When Au2 Cd1 Ge1 Se4 [I-42m] is calculated with r2SCAN, the lowest q = 0 optical phonon frequency ν_opt (minus sign if imaginary) is -32.18 cm-1.